Simulation summary

Task: estimate the LAK ΔSCF on r2SCAN geometries result for a Hf atom (bonded to 6 O at 1.95 to 2.50 Å and 1 N at 2.31 Å; bonded to the added O; 2.4 Å into the amorphous HfO2 from the electrode's outer plane) at interstitial O (1.9 Å into the amorphous HfO2 from the electrode's outer plane) in a stack of TiN(001)/a-HfO2/TiN(001) stack (remark: atoms' shifts narrowly missed their lab check; one small model of the interface; the stack has a lower, rebuilt form; includes a wider rearrangement of the stack; atoms move off their sites; a final state screened by an electron from the metal, up to 1 eV under the poorly screened one; the oxide's binding energies are probably too high).
Answer: shift in Hf 4f core-electron binding energy (CEBE) on going from HfF4 gas (vacuum-level zero) to the solid (Fermi-level zero) -8.15 eV

Task: estimate the PBEsol ΔSCF on r2SCAN geometries result for a Hf atom (bonded to 5 O at 1.99 to 2.41 Å and 1 Mo at 3.44 Å; 2.0 Å from the defect's centre; 2.6 Å into the monoclinic HfO2(010) from the electrode's outer plane) at an O vacancy (1.7 Å into the monoclinic HfO2(010) from the electrode's outer plane) in a stack of monoclinic HfO2(010) between Mo(110) electrodes with 5.6 more O per nm² (remark: atoms' shifts narrowly missed their lab check; one small model of the interface; a final state screened by an electron from the metal, up to 1 eV under the poorly screened one; the oxide's binding energies are probably too high).
Answer: shift in Hf 4f core-electron binding energy (CEBE) on going from HfF4 gas (vacuum-level zero) to the solid (Fermi-level zero) -9.09 eV